compound  symmetry  method  remark  result
TlLiSe  P4/nmm, tetragonal  r2SCAN, with polar phonons by Feynman's polaron  -  phonon-renormalized hole mass (Fröhlich polaron) 1.856 m₀
RbAu(SeO4)2  C2/m  r2SCAN+rVV10  -  ρ 5.22 g/cc; energy above the convex hull of competing phases -16 meV/atom; cohesive energy of the solid 3.57 eV atom⁻¹
CoSn3PO4  R3m  r2SCAN+rVV10  -  ¹¹⁹Sn quadrupole splitting 5.16 mm/s
VRbTeO$_6$  P2$_1$, monoclinic  r2SCAN  -  static dielectric constant 22.2
β-Zn$_2$BaAs$_2$  I4/mmm, tetragonal  r2SCAN+rVV10  -  net magnetic moment μ 0.00 μB per atom
MgSnS2  I41/amd  r2SCAN  -  electronic part of the relative permittivity (ε$_{el}$) 16.38
Tc$_3$TaC  Pm$\bar{3}$m, cubic  r2SCAN  -  formation energy -0.15 eV atom⁻¹
Pb$_2$GeS$_4$  C2/c, monoclinic  r2SCAN+rVV10  -  energy above the convex hull of competing phases 92 meV/atom
In$_8$CoY$_2$  P4/mmm, tetragonal  r2SCAN  the magnetic order is undecided  largest local moment 0.53 μ_B; saturation magnetic polarisation J$_s$ 0.00 T; magnitude of the spin polarization at the Fermi level 0.0 %; energy of the lowest non-ferromagnetic order relative to the ferromagnetic state -2 meV per magnetic atom
ullmannite-type PdSbS  -  isotropic Eliashberg theory in PBEsol  -  superconducting transition temperature from isotropic Eliashberg theory 0.5 K
CuGaAl  F-43m  linear response in PBEsol  -  electron-phonon interaction constant λ 0.31
Bi$_2$NaCs$_4$  R$\bar{3}$m, rhombohedral  r2SCAN+rVV10  -  ρ 4.65 g/cc; energy above the convex hull of competing phases 25 meV/atom; cohesive energy of the solid 1.85 eV atom⁻¹
WSnO$_4$  Pmmn, orthorhombic  r2SCAN  -  net magnetic moment μ 0.00 μB per atom
SrAlGeH  P3m1  HSE06  -  formation energy -0.57 eV atom⁻¹
CuCsF$_6$  R$\bar{3}$, rhombohedral  r2SCAN+rVV10  -  net magnetic moment μ 0.00 μB per atom
TaKSiS$_5$  P1, triclinic  r2SCAN+rVV10  -  static dielectric constant 16.8